{"formula": "Cd4SSe3", "sg": "R-3m", "xc": "PBEsol", "density [g cm⁻³]": 6.904, "avg. NN distance r_NN [Å]": 2.776, "lattice parameter a [Å]": 3.935, "lattice parameter c [Å]": 38.67, "average distance from the Cd site to its 6 nearest neighbors [Å]": 2.786}
{"formula": "NbRhIr2", "sg": "P4/mmm", "xc": "LDA", "ρλ perpendicular to the c-axis [10⁻¹⁶ Ω m²]": 10.54, "ρλ product along [001] [10⁻¹⁶ Ω m²]": 11.83}
{"formula": "LiSb3O4I2", "sg": "Amm2", "xc": "HSE06", "computed VBM–CBM gap [eV]": 2.1}
{"formula": "Rb2InSbTe4", "sg": "P2/m", "xc": "PET-MAD-S 1.6 (machine-learned potential)", "lowest optical-branch frequency at the BZ center (negative for an imaginary mode) [cm⁻¹]": 35.87}